Computed values

compound & symmetry & case & functional & remark & result \\
\hline
Pt$_3$PdGe$_4$ & Pm & - & DFT-LDA & doubtful: it includes the strain energy of another functional's geometry & enthalpy of formation -0.52 eV/atom \\
Ir$_2$NiCu$_5$ & C2/m & - & PET-OMat-S (machine-learned potential) & - & enthalpy of formation 0.13 eV/atom \\
Si$_2$H$_4$O$_2$SSe & Pc & - & HISS & - & conduction-band effective mass 1.15 m0 \\
CaPd4In2Sn & R-3m & - & HSE & - & enthalpy of formation -0.75 eV/atom \\
Pt$_2$Si$_3$ & P-3m1 & - & HSE & - & density of states within about 0.2 eV of the Fermi energy 0.337 states/eV per atom \\
ordered Sn$_{0.5}$Ge$_{0.5}$O$_2$ & Cmmm & +1.2% biaxial strain in the (100) plane & TPSS & - & conduction-band effective mass 0.17 m0 \\
orthorhombic HgO & - & - & HSE06+D3 & - & calculated lowest direct bandgap 3.028 eV; harmonic average of the effective mass of holes over crystal directions 1.237 m0 \\
Mn$_2$CoInN & P4/mmm & - & sX-LDA & - & calculated E$_{gap}$ 0.00 eV \\
CeIrAl$_4$Ge$_2$ & P4/mmm & - & GGA-PBEsol & - & theoretical density 6.698 g/cm3; mean nearest-neighbour distance 2.561 Å; lattice parameter a 4.258 Å; lattice parameter c 8.006 Å; mean first-shell distance ⟨R⟩ for the Ge site 2.354 Å \\
TaMnRh$_6$ & P4/mmm & - & GGA-PBEsol & - & density of states within about 0.2 eV of the Fermi energy 0.944 states/eV per atom; spin polarization P close to the Fermi level 33.13 %; largest on-site spin moment 3.014 Bohr magnetons \\
Cr2VNb2N5 & P-1 & P-1 order & HSE & - & calculated E$_{gap}$ 0.00 eV \\
TaMo3Te8 & Imm2 & - & vdW-DF2 & - & density of states within about 0.4 eV of the Fermi energy 0.389 states/eV per atom \\
V$_3$AlN & Cmcm & - & MACE-MPA-0 (machine-learned potential) & - & compression modulus 206 GPa \\
InGaWO$_6$ & P-31c & - & GGA-PBEsol & - & single-crystal elastic constant C33 205.2 GPa; single-crystal elastic constant C44 66.61 GPa; Poisson's ratio ν$_H$ in the Hill approximation 0.315; v$_L$ (polycrystal) 5.963 km/s; transverse acoustic velocity v$_T$ in polycrystalline form 3.098 km/s; Debye temperature from elastic wave velocities 458.3 K \\
Ag$_8$CuBi$_3$ & P3m1 & - & GGA-PBEsol & - & enthalpy of formation 0.21 eV/atom \\
Ti$_4$CrN$_4$ & I4/m & - & r²SCAN & - & Debye temperature from elastic wave velocities 807.6 K \\